zirconium manganese germanide Zr2Mn3Ge (P6_3/mmc) by r2SCAN → net magnetization 0.00 Bohr magnetons per atom
TaCoRuIn intermetallic (F-43m) by r2SCAN → net magnetization 0.00 Bohr magnetons per atom